DFT results

VZn2N3 in #36, positive charge carriers (holes); r²SCAN+SOC; Seebeck coefficient at 600 K and a carrier concentration of 1e+18 cm⁻³: 684 μV/K; Seebeck coefficient at 600 K and a carrier concentration of 1e+19 cm⁻³: 486 μV/K; Seebeck coefficient at 600 K and a carrier concentration of 1e+20 cm⁻³: 291 μV/K; Seebeck coefficient at 600 K and a carrier concentration of 1e+21 cm⁻³: 122 μV/K